Computed values

r²SCAN run on amorphous InGaZnO4 (cooled at 3 K/ps), Ga atom (bonded to 4 O; 3.22 Å from the defect) at interstitial H (charge +1; as a hydroxyl; nearest metals Zn at 2.5 Å, In at 2.6 Å, Ga at 2.9 Å, Zn at 2.9 Å and Zn at 3.1 Å) (remark: such values missed their lab check; a learned potential made the glass; includes a lasting rearrangement of the glass) finished: ⁷¹Ga quadrupolar coupling constant C_Q = -13.4 MHz, electric field gradient asymmetry parameter = 0.59